At the r²SCAN+rVV10 level, inverse perovskite Sr3GeO [Pnma, no. 62] shows a theoretical electronic band gap of 0.54 eV.

At the HSE06 level, Cs3 Ga4 In5 [I-4m2, no. 119] shows a theoretical electronic band gap of 0.47 eV.

According to HSE06+D3, LaSI (lanthanum sulfide iodide) [R-3m, no. 166] has a theoretical electronic band gap of 3.39 eV.

According to DD-r²SCANH with spin-orbit coupling, KAgF4 (potassium tetrafluoroargentate(III)) [I4/mcm, no. 140] has a theoretical electronic band gap of 6.81 eV.

At the r²SCAN+rVV10 level, olivine-type Ca2GeS4 shows a theoretical electronic band gap of 2.95 eV.

At the HSE06 level, F6 K2 Po1 [P-31m, no. 162] shows a theoretical electronic band gap of 6.37 eV.

According to r2SCAN, O6 Re1 Ta1 [R3, no. 146] has a theoretical electronic band gap of 1.87 eV.

At the HSE06 level, Cl6 Lu1 Rh1 [P312, no. 149] shows a theoretical electronic band gap of 3.43 eV.

At the r²SCAN+rVV10 level, Hg4 Mg5 Sb1 [P4/mmm, no. 123] shows a theoretical electronic band gap of 0.00 eV.

According to an optimally tuned hybrid with spin-orbit coupling, AlOBr (aluminum oxybromide) [Pmmn, no. 59] has a theoretical electronic band gap of 7.30 eV.

At the DD-r²SCANH level, K3S3Cl [Ama2] shows a theoretical electronic band gap of 4.17 eV.

At the GW (G0W0@r²SCAN) level, F6 H1 N1 [R3m, no. 160] (start: r²SCAN) shows a theoretical electronic band gap of 8.88 eV.